Calculated properties

Calculations on a (001) slab of Ti$_2$Ni$_2$GaSb in I-42d, no. 122 (top layer half a layer of Ni, then Ti) with r2SCAN yield a mean of the two principal surface stresses (tension positive) of 1.8 N/m.
Calculations on the Y$_{\mathrm{Hf}}$–Y$_{\mathrm{Hf}}$ center in hafnium silicate (HfSiO$_4$) in I4$_1$/amd, no. 141 with PBE0 yield a binding energy of the complex (positive if bound) for Y$_{\mathrm{Hf}}^{0}$ + Y$_{\mathrm{Hf}}^{0}$ ⇌ (Y$_{\mathrm{Hf}}$-Y$_{\mathrm{Hf}}$)$^{0}$ of 0.35 eV, a binding energy of the complex (positive if bound) for Y$_{\mathrm{Hf}}^{-1}$ + Y$_{\mathrm{Hf}}^{0}$ ⇌ (Y$_{\mathrm{Hf}}$-Y$_{\mathrm{Hf}}$)$^{-1}$ of 0.14 eV and a binding energy of the complex (positive if bound) for Y$_{\mathrm{Hf}}^{-1}$ + Y$_{\mathrm{Hf}}^{-1}$ ⇌ (Y$_{\mathrm{Hf}}$-Y$_{\mathrm{Hf}}$)$^{-2}$ of -0.35 eV.